Calculations on monoclinic AlGa4BN2As4 [#8] with WC (remark: doubtful: it includes the strain energy of another functional's geometry) yield a Ga2AlNAs2–Ga2BNAs2 mixing energy (P3m1 endmembers as reference) of 14.83 meV per atom.